Computed values

C8H3Cl3N2O2 (P-1) by r2SCAN+rVV10 -> electrons per atom (filled shells, C 2p) 2.4, band centre from the valence band top (filled shells, C 2p) -5.62 eV, electrons per atom (filled shells, H 1s) 0.5, band centre from the valence band top (filled shells, H 1s) -8.04 eV, electrons per atom (filled shells, O 2p) 4.7, band centre from the valence band top (filled shells, O 2p) -4.14 eV
NiAgIn4 (P4/mmm) by r²SCAN -> electrons per atom (filled shells, Ni 3d) 8.9, band centre from the Fermi level (filled shells, Ni 3d) -1.75 eV, electrons per atom (filled shells, Ag 4d) 9.7, band centre from the Fermi level (filled shells, Ag 4d) -5.64 eV, electrons per atom (filled shells, In 5s) 1.2, band centre from the Fermi level (filled shells, In 5s) -5.69 eV
Zn<sub>2</sub>AuSrGe (I4mm, tetragonal) by r²SCAN -> electrons per atom (filled shells, Ge 4p) 4.0, band centre from the Fermi level (filled shells, Ge 4p) -2.64 eV
ZrZn<sub>2</sub>F<sub>8</sub> (C2/m, monoclinic) by r²SCAN -> electrons per atom (filled shells, Zn 3d) 10, band centre from the valence band top (filled shells, Zn 3d) -2.74 eV, electrons per atom (filled shells, Zr 4d) 1.5, band centre from the valence band top (filled shells, Zr 4d) -3.66 eV, electrons per atom (filled shells, F 2p) 5.7, band centre from the valence band top (filled shells, F 2p) -2.50 eV